First-principles data

formula & space group & case & method & remark & result \\
\hline
elementary step SiH4* + Cl* ⟶ SiH3* + HCl* on Cl-precovered Rh(111) at 4.0 Cl per nm² & - & cell cross-section 1.01 nm^2 & harmonic transition-state theory on rev-vdW-DF2 & this method missed its lab check on clean surfaces' barriers; an adsorbed state may be short-lived; it may split as it lands; the saddle has no imaginary mode on a rigid slab; a lower path, on which other bonds change too, may exist; DFT didn't follow the whole path & log10 of the site-normalized forward rate constant in s⁻¹ at unit coverages, 200 °C 9.9; log10 of the site-normalized forward rate constant in s⁻¹ at unit coverages, 300 °C 10.3; log10 of the site-normalized forward rate constant in s⁻¹ at unit coverages, 400 °C 10.6 \\
freestanding HfO2 membrane with (011) faces and 8 cation layers, derived from the polar oIII polymorph (Pca2_1) & - & polarization along c, HF adsorbed on both sides, 1 per side per 37 Å² surface cell & r2SCAN+rVV10 & not checked against measurements; it may have no barrier to the lower form; only metastable & cation layer 1–2 spacing (numbering from the +P face) 1.468 Å; cation layer 2–3 spacing (numbering from the +P face) 1.954 Å; cation layer 3–4 spacing (numbering from the +P face) 1.726 Å; cation layer 4–5 spacing (numbering from the +P face) 1.863 Å; cation layer 5–6 spacing (numbering from the +P face) 1.703 Å; cation layer 6–7 spacing (numbering from the +P face) 1.904 Å \\
gaseous ZrF & - & name: zirconium monofluoride & B2GP-PLYP-D3(BJ)//ωB97X-D3(BJ) & not checked against measurements; spin-contaminated & anion vertical detachment energy 0.82 eV \\
Hf(MeCp)2Me(OMe) adsorbed on W(110), with half a layer of O in threefold hollows (2×1) & - & coverage 0.59 per nm², reacted: split into HfC13H17O (on O) and CH3 (on W), 1 Hf-C bond opened & rev-vdW-DF2 & not checked against measurements; other products may be lower & reactive adsorption energy relative to the gas-phase molecule (negative = exothermic) -1.91 eV \\
a Si dangling bond (backed by two Ge and one Si) with added CH3 near the interface of HfO2/SiO2 on Si0.75Ge0.25(001) strained to Si & - & 0.6 Å into the Si0.75Ge0.25 from interface 4, the lower (001) face of Si0.75Ge0.25 against SiO2 & r²SCAN & one site in one model; shallow levels aren't counted; a lower structure may be missing & sole stable charge state within the Si0.75Ge0.25 band gap 0.00 e \\
ScAl7N8 & Cm & substitutional Re impurity at the Sc site, alloy with ordered site occupancies & r2SCAN with HSE06 band edges & - & minimum stable charge state -2 e \\
clean Mo(110) surface & - & C atom (in C8H13Pt; bonded to 3 H and Pt, and to 2 Mo of the surface) of the adsorbed product of the step Pt(MeCp)Me3 → Pt(MeCp)Me2* + Me*, at a coverage of 0.89/nm² & RPBE ΔSCF on r2SCAN+rVV10 geometries & not checked against measurements; the product may have lower forms & C 1s core-electron binding energy shift ΔCEBE relative to C with 3 H and Pt as bonded neighbours in Pt(MeCp)Me3 vapour, after adding the work function of the surface without the adsorbate -0.91 eV \\
the (21-33) twin boundary in WC-type TaN & - & - & r²SCAN & not checked against measurements & ideal work of cleavage of the bulk crystal on the GB planes 6.72 J m⁻² \\
polar orthorhombic (Pca21) ZrO2 with Ca on 3.12% of the cation sites and compensating vacancies on 1.56% of the O sites & - & (111) film at -1% biaxial strain, one quasi-random Zr31CaO63 cell, uniform polarization reversal with oxygen crossing the cation planes, through Pbcm & LDA & the same calculation in r2SCAN+rVV10 missed its lab check; real films switch at far lower fields & intrinsic coercive field from max. dE/dP along the path, forward switching 16.0 MV/cm; backward-switching intrinsic Ec, from the steepest gradient of the energy–polarization path 15.4 MV/cm \\
GaMe3 adsorbed on amorphous Al2O3 with 7.2 OH per nm² & - & adsorbed without dissociation, 0.90/nm² & ωB97M-V//r2SCAN+rVV10 & not checked against measurements; one small patch, and a learned potential made the glass; the surface is metastable, as it has a lower form; a bond of the surface opens & adsorption energy (negative if bound) -1.34 eV \\
gas-phase dissociation Y(vinyl)Cl2 → YCl2 + C2H3 & - & - & PBE0-D3(BJ)//ωB97X-D3(BJ) & not checked against measurements & bond cleavage energy at 0 K 3.40 eV \\
InGaZnO4 (amorphous, quench rate = 3 K/ps) & - & O atom (bonded to 3 In and 1 Ga; 3.02 Å from the defect) at interstitial H (charge -1; as a hydroxyl; nearest metals In at 2.5 Å, In at 2.5 Å, In at 2.7 Å, Zn at 2.8 Å and Zn at 2.8 Å) & HSE06 on r2SCAN geometries & such values missed their lab check; a learned potential made the glass; it may ionize in a larger cell; metals trap two of the electrons, and in HSE06 such forms are almost never as stable as charge +1; includes a lasting rearrangement of the glass & ¹⁷O quadrupole coupling constant (C_Q) -2.59 MHz \\
dimerized Si(100)-(2×1) surface saturated with one H atom per dimer atom & - & reaction Si-H* + SiHCl3 → Si-Cl* + SiH2Cl2, surface cell area 1.18 nm², p = 10 Pa & transition-state theory on ωB97M-V//r2SCAN+rVV10 & r2SCAN+rVV10 missed its lab check on sticking probabilities & common logarithm of the net per-site reaction rate in s⁻¹ at 150 °C, competition from other reactions ignored -16.4; common logarithm of the net per-site reaction rate in s⁻¹ at 250 °C, competition from other reactions ignored -13.2; common logarithm of the net per-site reaction rate in s⁻¹ at 350 °C, competition from other reactions ignored -11.0; common logarithm of the net per-site reaction rate in s⁻¹ at 450 °C, competition from other reactions ignored -9.4 \\
bare Mo(110) versus amorphous SiO2 with 4.1 OH per nm² & - & initial uptake of MoCl5 after the inhibitor diethyl disulfide (100 Pa; a layer with a one-molecule gap in each cell wherever it stays), precursor at 10 Pa & transition-state theory on r2SCAN+rVV10 (no better than guessing on published processes) & this method missed its lab check on sticking probabilities; first steps on ideal surfaces, not a film's selectivity; one patch of a glass that a learned potential made; the slab has a lower form; this approach missed its lab check on selectivity; uptake on Mo(110) is rough; uptake on SiO2 may be too low & log10 of the Mo(110)/SiO2 uptake rate ratio at 250 °C 1.0; log10 of the Mo(110)/SiO2 uptake rate ratio at 400 °C 1.8; log10 of the Mo(110)/SiO2 uptake rate ratio at 550 °C 2.2 \\
gaseous RuO & - & name: ruthenium monoxide & binary-encounter-Bethe (BEB) theory on Hartree-Fock orbitals with an ωB97M-V threshold & not checked against measurements; Hartree-Fock's electronic state may differ from DFT's & k_ion (Maxwellian electrons, kBT = 2 eV) 2.8e-16 m³/s; k_ion (Maxwellian electrons, kBT = 3 eV) 2e-15 m³/s; k_ion (Maxwellian electrons, kBT = 5 eV) 1.1e-14 m³/s; k_ion (Maxwellian electrons, kBT = 10 eV) 5.2e-14 m³/s \\
As in place of one Si atom 3.0 Å below the Co/Si-terminated CoSi(100) surface & - & - & rev-vdW-DF2 & this method missed its lab check on pure metals & energy of segregation from the corresponding site 4.4 Å deep to this site (negative if favorable) -0.10 eV \\